According to ωB97X-D3(BJ), gaseous Hf(SiCl3)(NMe2)3⁻ (doublet, anion of: tris(dimethylamido)(trichlorosilyl)hafnium) has a lowest Hirshfeld spin population on one dimethylamido ligand of 0.02 and a highest Hirshfeld spin population on one dimethylamido ligand of 0.07.